{"compound": "zinc-blende GaAs", "space_group": "F-43m, cubic", "system": "silicon substitutional on arsenic neighboring a tin substitutional on gallium, in the q = 0 charge state", "method": "r2SCAN meta-GGA", "remark": "such values missed their lab check; one k-point can split like atoms by about 0.3 eV", "initial-state E_B(defective) − E_B(pristine) for As 3d, averaged over 3 atoms 3.3 Å from the defect center [eV]": 0.21, "initial-state E_B(defective) − E_B(pristine) for As 3d, averaged over 5 atoms 4.2 Å from the defect center [eV]": -0.04, "initial-state E_B(defective) − E_B(pristine) for As 3d, averaged over 3 atoms 5.0 Å from the defect center [eV]": -0.09}